{"compound": "silicon (Si)", "system": "Ga_Si-C_i associate, charge -1, Cs symmetry, local vibrational mode: the 2nd highest of 3", "method": "RPBE at r²SCAN's lattice", "harmonic wavenumber (64-site cell, one k-point) [cm-1]": 745}
{"compound": "alpha-cristobalite SiO2 (101) surface carrying 4.9 × 10¹⁴ single silanols/cm²", "system": "band of the bend of OH bonded to Si (mixed with the motion of the slab's own bonds; Si-O stretch of OH bonded to Si; 2 modes per cell) at the reacting site before the step O-H* + GaMe3 → O-GaMe2* + CH4, 1.6 nm² cell", "method": "rev-vdW-DF2", "remark": "such values missed their lab check in r2SCAN+rVV10", "harmonic wavenumber (intensity-weighted mean) [cm-1]": 976}